AgRh3Y4 (space group No. 123) | DFT (r2SCAN) | worst-axis resistivity scaling figure of merit ρ0 × λ 18.6 ×10⁻¹⁶ Ω m²
Al3Fe2Mn (space group No. 47) | DFT (r2SCAN) | manganese 3d occupation number per atom 5.9 | normalized first moment of the occupied Mn 3d projected density of states about EF -2.40 eV | iron 3d occupation number per atom 6.8 | normalized first moment of the occupied Fe 3d projected density of states about EF -2.66 eV | aluminum 3p occupation number per atom 2.5 | normalized first moment of the occupied Al 3p projected density of states about EF -4.01 eV
Sr2Au4SnGe3 (space group P-4m2) | DFT (r2SCAN) | ΔHf -0.53 eV/atom
Cu2HgSe2SnTe2 (space group No. 42) | r2SCAN+rVV10 | closest Cu–Se contact distance 2.43 Å | closest Cu–Te contact distance 2.55 Å | closest Sn–Se contact distance 2.61 Å | closest Hg–Se contact distance 2.71 Å
GaPd2SbTi2 (space group No. 122) | DFT (r2SCAN) | bulk modulus K 134 GPa
NdNi2In (space group Pmma) | DFT (r2SCAN) | ΔHf -0.43 eV/atom
Ba2PbPuS5 (space group No. 36) | r2SCAN+rVV10 | N(EF) 0.19 per eV per atom
C2H18MnN2O12S2 (space group No. 2) | r2SCAN+U+rVV10 | closest H–O contact distance 0.98 Å | closest N–H contact distance 1.03 Å | closest H–C contact distance 1.09 Å | closest S–O contact distance 1.48 Å | closest Mn–O contact distance 2.17 Å